Computed values

[r2SCAN meta-GGA] LuHfTaO6 (P-6): calculated density = 11.93 g/cm^3, E_hull (compound itself excluded from the hull) = 157 meV per atom, cohesive energy Ec = 7.43 eV/atom
[r2SCAN+D4] NH4Se2Cl3 (P-1): calculated density = 2.55 g/cm^3, E_hull (compound itself excluded from the hull) = 31 meV per atom